DFT results

* MgNiCuGa (F-43m, no. 216): r2SCAN Ga 4p electron count per atom (filled states) 3.1, occupied Ga 4p band centre relative to EF -3.57 eV
* AgIn2Ga (Amm2): r2SCAN Ga 4s electron count per atom (filled states) 1.2, occupied Ga 4s band centre relative to EF -6.22 eV, Ga 4p electron count per atom (filled states) 2.2, occupied Ga 4p band centre relative to EF -3.55 eV
* ScHf2Ni3 (P4/mmm, no. 123): r2SCAN Sc 3d electron count per atom (filled states) 1.9, occupied Sc 3d band centre relative to EF -2.06 eV, Hf 5d electron count per atom (filled states) 3.2, occupied Hf 5d band centre relative to EF -2.87 eV, Ni 3d electron count per atom (filled states) 8.8, occupied Ni 3d band centre relative to EF -2.32 eV
* KInPuCl5 (P-1, no. 2): r2SCAN+U K 3p electron count per atom (filled states) 6.0, normalized first moment of the occupied K 3p projected density of states about the VBM -12.80 eV, In 5s electron count per atom (filled states) 1.9, normalized first moment of the occupied In 5s projected density of states about the VBM -2.18 eV, In 5p electron count per atom (filled states) 0.7, Pu 6d electron count per atom (filled states) 1.8
* Zr2GaAl2 (Fdd2, no. 43): r2SCAN Zr 4d electron count per atom (filled states) 3.2, occupied Zr 4d band centre relative to EF -1.56 eV, Ga 4s electron count per atom (filled states) 1.0, occupied Ga 4s band centre relative to EF -6.71 eV, Ga 4p electron count per atom (filled states) 2.3, occupied Ga 4p band centre relative to EF -3.05 eV
* CaScSn2 (Amm2, no. 38): r2SCAN Sc 3d electron count per atom (filled states) 1.8, occupied Sc 3d band centre relative to EF -1.34 eV, Sn 5s electron count per atom (filled states) 1.5, occupied Sn 5s band centre relative to EF -7.54 eV, Sn 5p electron count per atom (filled states) 3.3, occupied Sn 5p band centre relative to EF -2.39 eV
* Hf7B4C4 (Immm, no. 71): r2SCAN Hf 5d electron count per atom (filled states) 2.8, B 2p electron count per atom (filled states) 2.5, C 2p electron count per atom (filled states) 3.4, occupied C 2p band centre relative to EF -3.21 eV
* MgMnPdAu (F-43m): r2SCAN Mn 3d electron count per atom (filled states) 5.4, occupied Mn 3d band centre relative to EF -3.50 eV, Pd 4d electron count per atom (filled states) 9.6, occupied Pd 4d band centre relative to EF -3.09 eV, Au 5d electron count per atom (filled states) 9.7, occupied Au 5d band centre relative to EF -5.29 eV
* Ga3Al (Cmmm, no. 65): r2SCAN Ga 4s electron count per atom (filled states) 1.2, occupied Ga 4s band centre relative to EF -5.37 eV, Ga 4p electron count per atom (filled states) 1.9, occupied Ga 4p band centre relative to EF -4.59 eV, Al 3p electron count per atom (filled states) 1.8, occupied Al 3p band centre relative to EF -4.89 eV
* CaFe3Al9 (C2/m, no. 12): r2SCAN Fe 3d electron count per atom (filled states) 7.0, occupied Fe 3d band centre relative to EF -2.20 eV, Al 3p electron count per atom (filled states) 2.3, occupied Al 3p band centre relative to EF -3.84 eV
* LiNbAs2O7 (P1, no. 1): r2SCAN O 2p electron count per atom (filled states) 4.9, normalized first moment of the occupied O 2p projected density of states about the VBM -2.78 eV
* C17H13ClCuN4O4 (P-1, no. 2): r2SCAN+rVV10 Cu 3d electron count per atom (filled states) 9.3, normalized first moment of the occupied Cu 3d projected density of states about the VBM -2.33 eV, C 2p electron count per atom (filled states) 2.6, normalized first moment of the occupied C 2p projected density of states about the VBM -5.38 eV, O 2p electron count per atom (filled states) 4.5, normalized first moment of the occupied O 2p projected density of states about the VBM -4.14 eV
* V4Zn2CN (P-3m1, no. 164): r2SCAN V 3d electron count per atom (filled states) 3.9, occupied V 3d band centre relative to EF -2.46 eV, Zn 3d electron count per atom (filled states) 9.9, occupied Zn 3d band centre relative to EF -7.11 eV, C 2p electron count per atom (filled states) 3.3, occupied C 2p band centre relative to EF -4.64 eV
* La3Ru2Pd2Ge4 (Immm, no. 71): r2SCAN Pd 4d electron count per atom (filled states) 9.3, occupied Pd 4d band centre relative to EF -3.32 eV, Ge 4s electron count per atom (filled states) 1.3, occupied Ge 4s band centre relative to EF -8.89 eV, Ge 4p electron count per atom (filled states) 2.8, occupied Ge 4p band centre relative to EF -2.86 eV
* La2Pd3Al9 (C2/c): r2SCAN Al 3p electron count per atom (filled states) 2.0, occupied Al 3p band centre relative to EF -3.91 eV
* Ba3Er4O9 (R32): r2SCAN Ba 5p electron count per atom (filled states) 5.9, normalized first moment of the occupied Ba 5p projected density of states about the VBM -10.95 eV, Er 5d electron count per atom (filled states) 1.3, normalized first moment of the occupied Er 5d projected density of states about the VBM -1.92 eV, O 2p electron count per atom (filled states) 5.1, normalized first moment of the occupied O 2p projected density of states about the VBM -1.27 eV
* CaCo2Ga2 (I4/mmm, no. 139): r2SCAN Co 3d electron count per atom (filled states) 7.9, occupied Co 3d band centre relative to EF -1.63 eV, Ga 4s electron count per atom (filled states) 1.3, occupied Ga 4s band centre relative to EF -6.55 eV, Ga 4p electron count per atom (filled states) 2.6, occupied Ga 4p band centre relative to EF -2.45 eV
* LaHfIr2Zn (I-4m2, no. 119): r2SCAN Ir 5d electron count per atom (filled states) 8.1, occupied Ir 5d band centre relative to EF -2.79 eV, Zn 3d electron count per atom (filled states) 9.9, occupied Zn 3d band centre relative to EF -7.18 eV
* Li4Fe5Sb3O16 (Cm): r2SCAN+U O 2p electron count per atom (filled states) 5.1, normalized first moment of the occupied O 2p projected density of states about the VBM -4.29 eV
* Na4MoO2N2 (P-1, no. 2): r2SCAN Mo 4d electron count per atom (filled states) 3.8, normalized first moment of the occupied Mo 4d projected density of states about the VBM -3.66 eV, O 2p electron count per atom (filled states) 5.1, normalized first moment of the occupied O 2p projected density of states about the VBM -2.99 eV, N 2p electron count per atom (filled states) 4.2, normalized first moment of the occupied N 2p projected density of states about the VBM -1.42 eV
* Sr4MnN4 (P-1): r2SCAN Mn 3d electron count per atom (filled states) 5.1, normalized first moment of the occupied Mn 3d projected density of states about the VBM -3.77 eV, N 2p electron count per atom (filled states) 4.5, normalized first moment of the occupied N 2p projected density of states about the VBM -2.90 eV
* Pt2GaSn (P2_1/m, no. 11): r2SCAN Pt 5d electron count per atom (filled states) 9.0, occupied Pt 5d band centre relative to EF -3.83 eV, Ga 4s electron count per atom (filled states) 1.3, occupied Ga 4s band centre relative to EF -6.89 eV, Ga 4p electron count per atom (filled states) 2.1, occupied Ga 4p band centre relative to EF -4.20 eV
* Zr6AuTe2 (P-62m, no. 189): r2SCAN Zr 4d electron count per atom (filled states) 3.2, occupied Zr 4d band centre relative to EF -1.97 eV, Au 5d electron count per atom (filled states) 9.3, occupied Au 5d band centre relative to EF -5.89 eV, Te 5s electron count per atom (filled states) 1.6, occupied Te 5s band centre relative to EF -13.26 eV
* Cu2(AsO4)Cl (P2_1/m, no. 11): r2SCAN+U O 2p electron count per atom (filled states) 5.0, normalized first moment of the occupied O 2p projected density of states about the VBM -2.84 eV, Cl 3p electron count per atom (filled states) 5.5, normalized first moment of the occupied Cl 3p projected density of states about the VBM -2.39 eV
* C16H18ClNO2S (P-1): r2SCAN+rVV10 N 2p electron count per atom (filled states) 3.8, normalized first moment of the occupied N 2p projected density of states about the VBM -5.26 eV, S 3p electron count per atom (filled states) 2.7, normalized first moment of the occupied S 3p projected density of states about the VBM -4.93 eV, Cl 3p electron count per atom (filled states) 5.1, normalized first moment of the occupied Cl 3p projected density of states about the VBM -2.98 eV
* AgSbSBr2 (Cmcm, no. 63): r2SCAN+rVV10 Ag 4d electron count per atom (filled states) 9.9, normalized first moment of the occupied Ag 4d projected density of states about the VBM -3.16 eV, Sb 5s electron count per atom (filled states) 1.9, normalized first moment of the occupied Sb 5s projected density of states about the VBM -8.84 eV, Sb 5p electron count per atom (filled states) 2.3, S 3p electron count per atom (filled states) 4.6
* BiAlCrO6 (P4_2nm, no. 102): r2SCAN Cr 3d electron count per atom (filled states) 3.9, normalized first moment of the occupied Cr 3d projected density of states about the VBM -2.98 eV, O 2p electron count per atom (filled states) 5.0, normalized first moment of the occupied O 2p projected density of states about the VBM -3.18 eV
* LaTeF (P6_3/mmc, no. 194): r2SCAN La 5d electron count per atom (filled states) 1.5, normalized first moment of the occupied La 5d projected density of states about the VBM -3.45 eV, La 4f electron count per atom (filled states) 0.2, normalized first moment of the occupied La 4f projected density of states about the VBM -2.52 eV, Te 5s electron count per atom (filled states) 1.7, normalized first moment of the occupied Te 5s projected density of states about the VBM -10.13 eV
* LiPdRhO4 (Imma, no. 74): r2SCAN Pd 4d electron count per atom (filled states) 7.9, normalized first moment of the occupied Pd 4d projected density of states about the VBM -4.57 eV, Rh 4d electron count per atom (filled states) 7.2, normalized first moment of the occupied Rh 4d projected density of states about the VBM -2.39 eV, O 2p electron count per atom (filled states) 4.9, normalized first moment of the occupied O 2p projected density of states about the VBM -4.45 eV
* Ba2PCl (R-3m, no. 166): r2SCAN+rVV10 Ba 5p electron count per atom (filled states) 6.0, normalized first moment of the occupied Ba 5p projected density of states about the VBM -12.73 eV, P 3p electron count per atom (filled states) 5.0, normalized first moment of the occupied P 3p projected density of states about the VBM -0.32 eV, Cl 3p electron count per atom (filled states) 5.8, normalized first moment of the occupied Cl 3p projected density of states about the VBM -4.59 eV
* Y3RhSn3 (C2/m, no. 12): r2SCAN Sn 5p electron count per atom (filled states) 2.9, occupied Sn 5p band centre relative to EF -2.57 eV
* Cs2RaZn3F12 (R-3m, no. 166): r2SCAN Cs 5p electron count per atom (filled states) 6.0, occupied Cs 5p band centre relative to EF -5.04 eV, Zn 3d electron count per atom (filled states) 9.7, occupied Zn 3d band centre relative to EF -4.36 eV, F 2p electron count per atom (filled states) 5.7, occupied F 2p band centre relative to EF -2.12 eV